amorphous InGaZnO4 of low density (4.75 g/cm³), O atom (bonded to 2 In and 1 Ga; 3.39 Å from the defect) at an O vacancy holding one H (charge -1; as H on metal; the missing O was bonded to 2 In and 1 Ga; nearest metals Ga at 1.7 Å, In at 2.6 Å, Ga at 3.2 Å, Zn at 3.3 Å and In at 3.5 Å) by HSE06 on r2SCAN geometries (remark: such values missed their lab check; a learned potential made the glass; it may ionize in a larger cell; metals trap two of the electrons, and in HSE06 such forms are almost never as stable as charge +1; the sign means little, as η is near 1) → ¹⁷O QCC (C_Q) 5.39 MHz
amorphous In-Ga mixed oxide with a molar In-to-Ga ratio of 3:1, O atom (bonded to 4 In; 3.94 Å from the defect) at an O vacancy (charge 0; the missing O was bonded to 1 In and 2 Ga; nearest metals Ga at 1.5 Å, In at 1.9 Å, Ga at 2.4 Å, Ga at 2.7 Å and Ga at 3.5 Å) by HSE06 on r2SCAN geometries (remark: such values missed their lab check; a learned potential made the glass) → ¹⁷O QCC (C_Q) 3.59 MHz